With r2SCAN meta-GGA, we obtain for La4RuPd3 [Pmm2, #25] an imaginary part of the dielectric constant due to interband transitions at 0.5 eV of 36, an imaginary part of the dielectric constant due to interband transitions at 0.75 eV of 36, an imaginary part of the dielectric constant due to interband transitions at 1 eV of 28, an imaginary part of the dielectric constant due to interband transitions at 1.25 eV of 25, an imaginary part of the dielectric constant due to interband transitions at 1.5 eV of 23 and an imaginary part of the dielectric constant due to interband transitions at 2 eV of 20.

Calculations on Sr3ZnIn2 [Cmmm, #65] with r2SCAN meta-GGA yield an imaginary part of the dielectric constant due to interband transitions at 3 eV of 5.2 and an imaginary part of the dielectric constant due to interband transitions at 5 eV of 4.2.

With r2SCAN meta-GGA, we obtain for ScHf3Zr4N8 [R-3m, #166] an imaginary part of the dielectric constant due to interband transitions at 3 eV of 0.77 and an imaginary part of the dielectric constant due to interband transitions at 5 eV of 3.7.

Calculations on Sc4RhIr2Ga [R-3m, #166] with r2SCAN meta-GGA yield an imaginary part of the dielectric constant due to interband transitions at 3 eV of 8.7 and an imaginary part of the dielectric constant due to interband transitions at 5 eV of 13.

With r2SCAN meta-GGA, we obtain for V3Ru3Si2 [R3m, #160] an imaginary part of the dielectric constant due to interband transitions at 3 eV of 29 and an imaginary part of the dielectric constant due to interband transitions at 5 eV of 13.

Calculations on copper germanide [Imm2, #44] with r2SCAN meta-GGA yield an imaginary part of the dielectric constant due to interband transitions at 0.5 eV of 24, an imaginary part of the dielectric constant due to interband transitions at 0.75 eV of 35, an imaginary part of the dielectric constant due to interband transitions at 1 eV of 43, an imaginary part of the dielectric constant due to interband transitions at 1.25 eV of 32, an imaginary part of the dielectric constant due to interband transitions at 1.5 eV of 27 and an imaginary part of the dielectric constant due to interband transitions at 2 eV of 22.

Calculations on Ba2Ni2Cu [Immm, #71] with r2SCAN meta-GGA yield an imaginary part of the dielectric constant due to interband transitions at 0.5 eV of 38, an imaginary part of the dielectric constant due to interband transitions at 0.75 eV of 32, an imaginary part of the dielectric constant due to interband transitions at 1 eV of 27, an imaginary part of the dielectric constant due to interband transitions at 1.25 eV of 21, an imaginary part of the dielectric constant due to interband transitions at 1.5 eV of 19 and an imaginary part of the dielectric constant due to interband transitions at 2 eV of 17.

Calculations on LaCu5Ga2 [Immm, #71] with r2SCAN meta-GGA yield an imaginary part of the dielectric constant due to interband transitions at 3 eV of 8.7 and an imaginary part of the dielectric constant due to interband transitions at 5 eV of 9.4.